Computed values

formula  space group  case  method  remark  result
orthorhombic Na2SiP2  #72  -  r2SCAN meta-GGA  -  bulk modulus 35 GPa
Ag2HgSiSeS3  Cm  -  DD-RSH-CAM with spin-orbit coupling  -  theoretical band gap 1.67 eV
hexagonal EuGdPd2P2  #194  -  r2SCAN meta-GGA  -  volume 20.0 Å³/atom
ScAu4  I4/m  (231) surface  r2SCAN meta-GGA  -  surface energy 1.25 J/m2
rhombohedral Hg2In2S  #166  -  HSE06 hybrid DFT  -  theoretical band gap 0.00 eV
hexagonal HfNi6Si4  #187  -  r2SCAN meta-GGA  -  shear modulus 84 GPa; Young's modulus 222 GPa
TiVC  Pnma  -  r2SCAN meta-GGA  -  elongation of the equilibrium shape 1.04; flatness of the equilibrium shape 1.179; share of the equilibrium shape on its main form of face 24 %; mean surface energy of the equilibrium shape 2.73 J/m²; formation energy of a 5 nm particle -0.361 eV per atom; sphericity of the equilibrium shape 0.95
FeB-type TiSi  Pnma  temperature: 1600  PET-MAD, by classical dynamics at 300 K  -  linear thermal expansion at 300 K in dynamics under a universal potential 9.5 10⁻⁶/K
tetragonal NbPd4Pt4  #139  -  MS2  -  volume 14.9 Å³/atom
orthorhombic Ti2PtN  #63  (0 1 1) facet  r2SCAN meta-GGA  perhaps lowered by a distortion  surface energy 1.78 J/m2
trigonal Cr2SiO8  #147  -  r2SCAN+rVV10  -  energy of formation -1.99 eV/atom
Ti2SiC MAX phase  -  He at an interstitial site  r2SCAN meta-GGA  sensitive to the k-mesh  binding energy of one added He atom -3.07 eV